Calculated properties

In-Ga-Zn oxide (amorphous, 5:1:6 metal atomic ratio), metal with a share of the trapped electrons at an O vacancy holding one H (charge -1; with two electrons trapped on metals); HSE06 ΔSCF on r2SCAN geometries (remark: not checked against measurements; a learned potential made the glass; most sites may ionize in a larger cell; some sites aren't minima in HSE06; some sites include a lasting rearrangement of the glass; most sites are probably less stable than at charge +1); scatter (1σ) of the core-level In 3d binding-energy shift (over 29 sites where that is In) 0.31 eV
amorphous In-Ga-O with In:Ga = 2:1, nearest metal to an H on metal at an O vacancy holding one H (charge +1); HSE06 ΔSCF on r2SCAN geometries (remark: not checked against measurements; a learned potential made the glass; some sites include a lasting rearrangement of the glass); scatter (1σ) of the core-level In 3d binding-energy shift (over 10 sites where that is In) 0.26 eV